Simulation summary

DFT-PBEsol predicts that a neutral Te-on-Cd antisite (next to 1 Se and 3 Te) in MgCd3SeTe3 (P3m1) (32-atom cell, from the pure elements) has a defect formation enthalpy ΔHf of 2.26 eV. DFT-HSE06 predicts that a neutral interstitial H atom (H_i) in SnSi11 (P31m) (36-atom cell, Si-rich) (remark: doubtful: it includes the strain energy of another functional's geometry) has a defect formation enthalpy ΔHf of 1.75 eV. HSE06+D3(BJ) predicts that a neutral Te-site vacancy (V_Te) (site 1 of 6) in Bi2Sb4Se3Te6 (P3m1) (45-atom cell, from the pure elements) (remark: doubtful: it includes the strain energy of another functional's geometry) has a defect formation enthalpy ΔHf of 2.17 eV. PET-OMat-S (machine-learned potential) predicts that a neutral As-site vacancy (V_As) (site 1 of 8) in InAl3B4As8 (Cm) (48-atom cell, from the pure elements) has a defect formation enthalpy ΔHf of 0.77 eV. OFR2 predicts that a neutral Si-site vacancy (V_Si) in Zr6CoSi2 (P31m) (27-atom cell, from the pure elements) (remark: doubtful: it includes the strain energy of another functional's geometry) has a defect formation enthalpy ΔHf of 3.59 eV. DFT-r2SCAN gives a neutral S-site vacancy (V_S) in Y3AsS2 (Immm) (30-atom cell, from the pure elements) a defect formation enthalpy ΔHf of 4.74 eV. DFT-PBEsol predicts that a neutral Fr self-interstitial (Fr_i) in FrK2NbO4 (I-42m) (32-atom cell, from the pure elements) has a defect formation enthalpy ΔHf of 3.11 eV. DFT-PBEsol gives a neutral O-site vacancy (V_O) (next to 2 Ta and 1 Ti) in MgTiTa2O8 (C2) (48-atom cell, from the pure elements) (remark: doubtful: the cell isn't fully relaxed) a defect formation enthalpy ΔHf of 5.38 eV. PET-OMat-S (machine-learned potential) gives a neutral Pt antisite on the Ru site (Pt_Ru) in RuPt (R-3m) (32-atom cell, Pt-rich) a defect formation enthalpy ΔHf of -0.16 eV. vdW-DF-C09 gives a neutral Pb antisite on the Bi site (Pb_Bi) (site 2 of 3) in PbBi3Fe3TiO12 (P1) (40-atom cell, from the pure elements) (remark: not the ground state; doubtful: it includes the strain energy of another functional's geometry) a defect formation enthalpy ΔHf of 0.00 eV. DFT-HSE06 predicts that a neutral Br-site vacancy (V_Br) (2-fold site) in CsLaIn2Br6 (R3) (30-atom cell, from the pure elements) (remark: doubtful: it includes the strain energy of another functional's geometry) has a defect formation enthalpy ΔHf of 3.34 eV. AM05 gives a neutral S-on-Pd antisite in PdGeS (Pca21) (24-atom cell, from the pure elements) (remark: doubtful: it includes the strain energy of another functional's geometry) a defect formation enthalpy ΔHf of 1.23 eV. PET-OMat-S (machine-learned potential) predicts that a neutral Li vacancy (next to 3 As, 1 Li and 2 Na) in Cs2NaLi3As2 (Pm) (32-atom cell, from the pure elements) has a defect formation enthalpy ΔHf of 0.84 eV. MACE-MPA-0 (machine-learned potential) predicts that a neutral Mo antisite on the Cr site (Mo_Cr) in Hf2Mo3Cr (R-3m) (24-atom cell, from the pure elements) has a defect formation enthalpy ΔHf of -0.27 eV. DFT-r2SCAN predicts that a neutral Pb-site vacancy (V_Pb) (site 3 of 3) in Pb3SnS4 (P2_1/m) (32-atom cell, from the pure elements) has a defect formation enthalpy ΔHf of 1.38 eV. DFT-HSE06 gives a neutral interstitial O atom (O_i) in SrMg4La (F-43m) (24-atom cell, from the pure elements) (remark: doubtful: it includes the strain energy of another functional's geometry) a defect formation enthalpy ΔHf of -4.61 eV. DFT-r2SCAN gives a neutral Nb vacancy in NbCrPt6 (P4/mmm) (32-atom cell, from the pure elements) a defect formation enthalpy ΔHf of 3.30 eV. DFT (LDA) predicts that a neutral Zr-site vacancy (V_Zr) (site 1 of 2) in Zr3TiN4 (Cmmm) (32-atom cell, from the pure elements) (remark: doubtful: it includes the strain energy of another functional's geometry) has a defect formation enthalpy ΔHf of 3.48 eV. vdW-DF3-opt1 gives a neutral Ir antisite on the B site (Ir_B) in IrCuB (Fdd2) (24-atom cell, from the pure elements) (remark: doubtful: it includes the strain energy of another functional's geometry) a defect formation enthalpy ΔHf of 4.16 eV. TM gives a neutral Zn-on-Te antisite (site 8 of 10) in MgCdZn8Te10 (P1) (40-atom cell, from the pure elements) (remark: doubtful: it includes the strain energy of another functional's geometry) a defect formation enthalpy ΔHf of 3.65 eV. TM predicts that a neutral Ge-on-Au antisite (4-fold site) in La2MnAu3Ge4 (P-4m2) (30-atom cell, from the pure elements) (remark: doubtful: it includes the strain energy of another functional's geometry) has a defect formation enthalpy ΔHf of 1.00 eV. PET-OMAD-S+D3(BJ) (machine-learned potential) predicts that a neutral Ge antisite on the Pt site (Ge_Pt) in HfPtGe (Pnma) (24-atom cell, from the pure elements) has a defect formation enthalpy ΔHf of 2.47 eV. DFT-PBEsol gives a neutral Pd antisite on the S site (Pd_S) in PdBiS (P2_13) (24-atom cell, from the pure elements) a defect formation enthalpy ΔHf of 1.41 eV. DFT-HSE06 predicts that a neutral Pt interstitial in CaLa2Pt2 (P4/mbm) (30-atom cell, from the pure elements) (remark: doubtful: it includes the strain energy of another functional's geometry) has a defect formation enthalpy ΔHf of -0.43 eV. DFT-r2SCAN gives a neutral Mo self-interstitial (Mo_i) in Ta2Mo4C3 (C2/m) (27-atom cell, from the pure elements) (remark: doubtful) a defect formation enthalpy ΔHf of 7.81 eV. rev-vdW-DF2 predicts that a neutral Ge interstitial in CoNi6Ge4 (P3m1) (33-atom cell, from the pure elements) (remark: doubtful: it includes the strain energy of another functional's geometry) has a defect formation enthalpy ΔHf of 1.24 eV. OFR2 predicts that a neutral Ta-site vacancy (V_Ta) in Ta2ReS5Se (Cm) (36-atom cell, from the pure elements) (remark: doubtful: it includes the strain energy of another functional's geometry) has a defect formation enthalpy ΔHf of 6.72 eV. DFT-PBEsol predicts that a neutral Ni antisite on the Au site (Ni_Au) in TbNi4Au (F-43m) (24-atom cell, from the pure elements) has a defect formation enthalpy ΔHf of 1.11 eV. DFT (LDA) predicts that a neutral Se-site vacancy (V_Se) (site 2 of 3) in Sn2Ge3S2Se3 (Cm) (30-atom cell, from the pure elements) (remark: doubtful: it includes the strain energy of another functional's geometry) has a defect formation enthalpy ΔHf of 2.47 eV. r2SCAN+D3(BJ)-ATM predicts that a neutral C-site vacancy (V_C) (site 2 of 5) in Zr3TiMoC5 (Cm) (30-atom cell, from the pure elements) has a defect formation enthalpy ΔHf of 1.17 eV. rev-vdW-DF2 gives a neutral interstitial B atom (B_i) in V6IrAu (Pm-3) (32-atom cell, from the pure elements) (remark: doubtful: it includes the strain energy of another functional's geometry) a defect formation enthalpy ΔHf of 1.71 eV. DFT-r2SCAN predicts that a neutral Mg self-interstitial (Mg_i) in BaMgGe (P2_13) (24-atom cell, from the pure elements) has a defect formation enthalpy ΔHf of 2.36 eV.